Formula & Symmetry & Functional & Total magnetic moment per atom [μB per atom] \\
\hline
Ti$_2$CrSi$_6$ & No. 21 & r2SCAN & 0.00 \\
K$_5$Pa$_4$Ir$_{12}$Si$_{12}$ & No. 65 & r2SCAN+rVV10 & 0.00 \\
SnSi$_{15}$ & No. 216 & r2SCAN & 0.00 \\
MgNiO$_2$ & No. 166 & r2SCAN+U & 0.00 \\